Computed values

* Ge2 Ti3 Zr1 (space group I4mm, tetragonal), (001)-oriented surface: BEEF-vdW, on RPBE's structures adsorption energy of OH by BEEF-vdW -1.83 eV, adsorption energy of Cl by BEEF-vdW -2.44 eV, adsorption energy of Cl less that of OH by BEEF-vdW -0.61 eV
* SrCa15Al24O52 (space group R3m): DFT-r2SCAN energy of formation -3.28 eV per atom
* Cu2 Ge1 Se4 Sr1 (space group Ama2, orthorhombic): DFT-HSE06 net moment 0.00 μB per atom
* Ir2 La2 Si1 (space group C2/c, monoclinic): DFT (LDA) density 11.14 g/cm³, energy above competing phases 23 meV/atom, states at Fermi level 0.70 per eV per atom